DFT results

At the r2SCAN meta-GGA level, an extra H atom in amorphous W64B20N16 (in one cell, at the highest saddle of the easiest endless path, with nearby atoms W 1.79, W 1.81, W 1.83 Å away) (remark: a learned potential made the glass) shows a net Bader charge of the hydrogen atom of -0.52 e, a H partial volume (approx.) of 2.7 Å³ and a maximum host-atom displacement (W atom) of 0.19 Å.
At the r2SCAN meta-GGA level, H_i migration in tungsten disilicide (I4/mmm) (highest TS for 2D diffusion in the (001) plane, H coordination: 2 Si + 1 W) shows a H Bader charge of -0.79 e and a volume of the H atom's Bader basin of 4.3 Å³.